Crystal; Functional; Remark; Resistance-area product [fΩ m²]; Mean electron reflectance with the (6 8̄ 5) grain as the incident side [%]; Mean electron reflectance with the (2 0 1̄) grain as the incident side [%]; G/A (Landauer) [×10¹⁵ S/m²]
the asymmetric 51.7° grain boundary (6 -8 5)/(2 0 -1) (Σ25) in bcc Mo; LAK + Landauer transport; the same calculation in r2SCAN missed its lab check; 1.00; 53.6; 53.9; 0.5357